Computed values

RhGdSr$_3$O$_6$ (R$\bar{3}$c, #167); DFT-r2SCAN; shear modulus μ: 64 GPa; modulus of elasticity in tension: 162 GPa
CaSrGe (Pnma, #62); DFT-HSE06; calculated band-gap energy: 0.9 eV
C2/c clinoferrosilite (iron(II) metasilicate); r²SCAN+U; volumetric mass density: 3.93 g/cc; energy relative to competing phases: 3 meV per atom [measured: FeSiO3 (ferrosilite (orthorhombic), Pbca): density 3.9 g/cm³]
Al$_8$In$_{24}$AsP$_{31}$ (R3m, #160); r²SCANh; magnetic moment: 0.0 μ_B/atom
Zn$_3$Ba$_2$F$_{10}$ (100) surface (C2/m, #12), same orientation, cut at a different position; DFT-r2SCAN; γ$_{surf}$: 0.7 J/m²
HoKSe$_2$ (R$\bar{3}$m, #166); r²SCAN+rVV10 (remark: 4f levels left out); calculated band-gap energy: 2.2 eV
K$_2$Ni$_2$C$_{12}$O$_{12}$·2H$_2$O (P2$_1$/c, #14); DFT-r2SCAN; B$_0$: 60 GPa
Bi$_2$Ca$_2$Se$_5$ (0001) surface (P$\bar{3}$m1, #164); r²SCAN+rVV10; ionization energy: 6.3 eV
Pd$_6$S (012) surface (P2$_1$/c, #14); DFT-r2SCAN; γ$_{surf}$: 1.2 J/m²
Ag$_2$SiS$_3$ (P2$_1$/c, #14); the study of doping limits (r²SCAN+rVV10, against HSE06's band edges); n-type doping limit below the CBM: 1.039 eV; p-type pinning level E$_{pin}$ − E$_{VBM}$: 0.34 eV
Al2SnTe (I-42d), (110) surface; DFT-r2SCAN (remark: on (110), nearest to Al and Sn); energy barrier for dissociating gaseous H$_2$ on the surface (r²SCAN): 0.579 eV; r2SCAN energy of H$_2$ fragments coadsorbed on neighboring sites: -0.69 eV; r²SCAN transition state energy for dissociative chemisorption of H$_2$: 0.58 eV
TlHgPr (11$\bar{2}$1) surface (P$\bar{6}$2m, #189); DFT-r2SCAN; r2SCAN molecular adsorption energy of CH$_4$: -0.23 eV